{"formula": "Ge2SnS2Te", "sg": "P3m1", "xc": "DFT (r2SCAN)", "formation enthalpy [eV atom⁻¹]": -0.17}
{"formula": "Ru-Ni compound Ru4Ni3", "sg": "#139", "xc": "PET-OMat-S (machine-learned potential)", "formation enthalpy [eV atom⁻¹]": 0.12}
{"formula": "CaBPO5", "sg": "#154", "xc": "MACE-MPA-0 (machine-learned potential)", "formation enthalpy [eV atom⁻¹]": -2.82}
{"formula": "ordered GeS0.75Se0.25", "sg": "#25", "xc": "PET-OMat-S (machine-learned potential)", "remark": "doubtful: it includes the strain energy of another functional's geometry", "formation enthalpy [eV atom⁻¹]": -0.19}
{"formula": "TiNiPt2AlGa", "sg": "#25", "case": "Pmm2 order with 50% unlike pairs", "xc": "DFT-PBEsol", "formation enthalpy [eV atom⁻¹]": -0.69}
{"formula": "In4Al3PAs6", "sg": "#160", "xc": "DFT (r2SCAN)", "formation enthalpy [eV atom⁻¹]": -0.47}
{"formula": "SnPb5S3Te3", "sg": "Cm", "xc": "DFT (r2SCAN)", "remark": "doubtful: it includes the strain energy of another functional's geometry", "formation enthalpy [eV atom⁻¹]": -0.49}
{"formula": "Ta-Nb-Ru-Co compound TaNbRuCo3", "sg": "#160", "xc": "MS1", "remark": "doubtful: it includes the strain energy of another functional's geometry", "formation enthalpy [eV atom⁻¹]": -0.22}
{"formula": "Ni-Au-In-Bi compound Ni3AuInBi", "sg": "#187", "xc": "PET-OMat-S (machine-learned potential)", "formation enthalpy [eV atom⁻¹]": 0.26}
{"formula": "Zr3Co2Sn3", "sg": "P-62m", "xc": "DFT-PBEsol", "formation enthalpy [eV atom⁻¹]": -0.50}
{"formula": "TaPt6Ga", "sg": "P4/mmm", "xc": "DFT (r2SCAN)", "formation enthalpy [eV atom⁻¹]": -0.64}
{"formula": "ordered Cd0.8Zn0.2S0.2Te0.8", "sg": "#8", "xc": "DFT (LDA)", "remark": "doubtful: it includes the strain energy of another functional's geometry", "formation enthalpy [eV atom⁻¹]": -0.40}